Computed values

amorphous InGaZnO4 of low density (5.24 g/cm³), H atom (neighbours In at 1.79 Å (which has 4 O); nearest O at 2.79 and 2.79 Å) at interstitial H (charge -1; as H on metal; nearest metals In at 1.8 Å, In at 2.8 Å, Ga at 3.0 Å, Zn at 3.2 Å and In at 3.3 Å) / r²SCAN (remark: such values missed their lab check, which had only other elements; a learned potential made the glass; usually not the lowest form at this charge; includes a lasting rearrangement of the glass) / ²H quadrupole coupling constant C_Q: 0.047 MHz / electric field gradient asymmetry parameter: 0.15